formula & symmetry & system & method & static εr \\
\hline
ordered Mg0.5Cd0.5Te & I-42d, #122 & +3% uniaxial strain along [001] & PBEsol & 10 \\